Calculated properties

compound; symmetry; system; functional; result
tetragonal Bi2 O5 Zr1; P4_2/n; -; r2SCAN+rVV10; calculated Eg (direct) 2.06 eV
triclinic F2 N1 Re1 Se1 Y1; P-1; -; r2SCAN+rVV10; E_f -2.3 eV per atom
(11-20)-oriented hexagonal Cr1 Mn3 Ti1 Zr1 surface; P6_3mc; -; r²SCAN; γ_surf 1.9 J/m^2
triclinic Au1 B1 O2; P1; -; r²SCAN; volume per atom 11 Å3/atom
orthorhombic Hf2 Ni3 V5; Pmma; -; r²SCAN; volume per atom 14 Å3/atom
rhombohedral Ca1 Cu3 Hf1 O12 Tc3; R-3; -; r2SCAN+U; E_f -2.0 eV per atom
orthorhombic Gd3 Ni2 Pb1; Cmcm; -; r²SCAN; calculated bandgap 0.0 eV
monoclinic Cr1 Cu1 Mg1 Sn1 V1 Zn1; C2/m; -; r²SCAN; E_f -0.1 eV per atom
GeTa2Te6; P21/c; -; r2SCAN+rVV10; volume per atom 28 Å3/atom
Li4W2Mn3H18; Imm2; (100) surface, no spin; r²SCAN; γ_surf 0.7 J/m^2
orthorhombic As1 Ir1 O5; Pnna; -; r2SCAN+rVV10; "theoretical density 5.27 g/cm^3; signed distance to the hull of all other phases (positive above) 108 meV/atom; cohesive energy of the solid 4.51 eV per atom"
orthorhombic As2 Mg1 Se6 Zr1; Pmc2_1; -; r2SCAN+rVV10; E_f -0.8 eV per atom
hexagonal Hf1 N4 Zr2; P6_3/mmc; -; r²SCAN; volume per atom 13 Å3/atom
hexagonal P1 V1 Zr1; P-62m; -; r²SCAN; "theoretical density 6.17 g/cm^3; signed distance to the hull of all other phases (positive above) 47 meV/atom; cohesive energy of the solid 5.75 eV per atom; electronic density of states at the Fermi level N(EF) 0.29 per eV per atom"
(100)-oriented monoclinic Co3 Pd2 V1 surface; C2/m; -; r²SCAN; γ_surf 1.9 J/m^2
orthorhombic Ga2 O6 Ru1; Pnnm; -; r²SCAN; net spin moment 0.0 Bohr magnetons per atom